formula	space group	case	method	remark	result
tetragonal tungsten trioxide	P4/nmm, #129	-1% biaxial strain in the (100) plane	PW91	doubtful: it includes the strain energy of another functional's geometry	strain energy per atom 10.80 meV/atom
Mo7Ag	C2/m, #12	+2% biaxial strain in the (001) plane, other dimensions held	EAM (force field)	-	strain energy per atom 18.69 meV/atom; mean in-plane normal stress in the tension-positive convention 8.951 GPa
ZrPtSe2Te2	-	sheet, -1.5% biaxial strain in its plane	DFT (PBEsol)	-	strain energy per atom 4.664 meV/atom; mean in-plane 2D stress (positive = tensile) -1.229 N/m
ordered GaAs0.2Sb0.8	I-4m2, #119	+2% biaxial strain in the (110) plane, other dimensions held	MACE-MPA-0 (machine-learned potential)	-	strain energy per atom 7.532 meV/atom; mean in-plane normal stress in the tension-positive convention 2.029 GPa
RbCuMnS2	I-4m2, #119	+1% biaxial strain in the (100) plane, other dimensions held	SevenNet-l3i5 (machine-learned potential)	-	strain energy per atom 0.978 meV/atom; mean in-plane normal stress in the tension-positive convention 0.692 GPa
ordered Zr0.25Ti0.75O2	C222, #21	+1.6% biaxial strain in the (010) plane	rigid-ion Morse (force field)	-	strain energy per atom 6.181 meV/atom; mean in-plane normal stress in the tension-positive convention 5.028 GPa
CdZn2O3	Imm2, #44	+3% biaxial strain in the (001) plane, other dimensions held	DFT (PBEsol)	doubtful	strain energy per atom 17.96 meV/atom
MoFe2Al	I4/mmm, #139	+1.5% biaxial strain in the (001) plane	EAM (force field)	doubtful	strain energy per atom 3.148 meV/atom; mean in-plane normal stress in the tension-positive convention 2.444 GPa
ordered W0.5Mo0.5N	P3m1, #156	-1.5% biaxial strain in the (10-10) plane	PET-OMAD-S (machine-learned potential)	-	strain energy per atom 5.747 meV/atom; mean in-plane normal stress in the tension-positive convention -5.088 GPa
ZrVTa2Ti2C6	P3m1, #156	-2% biaxial strain in the (0001) plane	PET-OMAD-S (machine-learned potential)	-	strain energy per atom 14.11 meV/atom; mean in-plane normal stress in the tension-positive convention -11.12 GPa
thorianite (thorium dioxide)	-	+1.8% shear strain between [001] and [110]	DFT (PBEsol)	-	strain energy per atom 1.145 meV/atom; tangential stress 1.423 GPa
Au5Sn	R32	+1.6% biaxial strain in the (10-10) plane	MACE-MPA-0 (machine-learned potential)	-	strain energy per atom 1.712 meV/atom; mean in-plane normal stress in the tension-positive convention 0.974 GPa
In4NP3	R3m, #160	-1% uniaxial strain along [1-100]	GFN1-xTB (tight binding)	-	strain energy per atom 0.604 meV/atom; σ_uniaxial (tensile > 0) -0.694 GPa
MgZnO2	P3m1	+3% biaxial strain in the (0001) plane	PET-OMAD-S (machine-learned potential)	-	strain energy per atom 10.72 meV/atom; mean in-plane normal stress in the tension-positive convention 4.195 GPa
platinum ditelluride	-	freestanding sheet, +4% biaxial strain in its plane	PET-OMAD-S (machine-learned potential)	-	strain energy per atom 28.09 meV/atom; mean in-plane 2D stress (positive = tensile) 2.389 N/m
YBi2O4Cl	P4/mmm, #123	+0.75% biaxial strain in the (110) plane	DFT-LDA	-	strain energy per atom 1.068 meV/atom; mean in-plane normal stress in the tension-positive convention 1.401 GPa
ScIn2GaO6	R3, #146	+1.5% biaxial strain in the (0001) plane	DFT (PBEsol)	-	strain energy per atom 5.642 meV/atom; mean in-plane normal stress in the tension-positive convention 5.077 GPa
ZrHfGeN	R3m, #160	+1.5% uniaxial strain along [0001]	DFT (PBEsol)	doubtful	strain energy per atom 1.490 meV/atom
cubic potassium borohydride	F-43m, #216	+2% uniaxial strain along [110], other dimensions held	SevenNet-l3i5 (machine-learned potential)	-	strain energy per atom 0.326 meV/atom; σ_uniaxial (tensile > 0) 0.414 GPa
BaCuF4	Cmc21	-1.5% biaxial strain in the (001) plane	MACE-MPA-0+D3(BJ) (machine-learned potential)	-	strain energy per atom 1.449 meV/atom; mean in-plane normal stress in the tension-positive convention -1.065 GPa
Sc2Ni2Sn	P4/mbm, #127	-1.5% uniaxial strain along [001]	PET-OMAD-S (machine-learned potential)	-	strain energy per atom 0.848 meV/atom; σ_uniaxial (tensile > 0) -1.115 GPa
MnCo2	P-3m1, #164	-1% uniaxial strain along [1-100]	MEAM (force field)	-	strain energy per atom 0.704 meV/atom; σ_uniaxial (tensile > 0) -1.975 GPa
In2AlGaO6	Cm, #8	+1.6% biaxial strain in the (001) plane, other dimensions held	PET-OMAD-S (machine-learned potential)	-	strain energy per atom 4.003 meV/atom; mean in-plane normal stress in the tension-positive convention 3.405 GPa
calcium zirconate	P3m1, #156	+2% biaxial strain in the (0001) plane	rigid-ion Morse (force field)	-	strain energy per atom 10.70 meV/atom; mean in-plane normal stress in the tension-positive convention 6.360 GPa